| formula | space group | functional | calculated band gap Eg [eV] |
|---|---|---|---|
| Ta₃Te₄S₂ | C2/m | r²SCAN+D4 | 0.00 |